First-principles data

(110)-oriented MoMnFeAl surface [F-43m], film thickness 8.2 Å by rev-vdW-DF2 → magnetic moment 0.5 μB/atom
RhCo3Pt2 [P-3m1] by r2SCAN → magnetic moment 1.2 μB/atom
MnPt₂Ni₉, (0001)-cut slab, around 12 Å thick, {111} surface in the parent cubic setting, substitutional Co on the outermost Ni sites by PBEsol → magnetic moment 1.1 μB/atom
ordered Fe₂Se₁.₅S₁.₅ [R32] by PBEsol+SOC → magnetic moment 0.2 μB/atom
RbCo3O6, (010) film, about 13 Å thick (on the ordered crystal's own axes), with Ir for the outermost Co by N12 → magnetic moment 0.2 μB/atom
(11-20)-oriented NiCu₃ surface [R-3m], film thickness 3.7 Å by PBEsol → magnetic moment 0.1 μB/atom
TlCoCl3 [P63/mmc] by WC → magnetic moment 0.6 μB/atom
UPtIn [P-62m] by PBEsol → magnetic moment 0.7 μB/atom [lab value: saturation moment per atom 0.0833 μB (Fe2P type, polycrystal, 4.2 K, spontaneous moment)]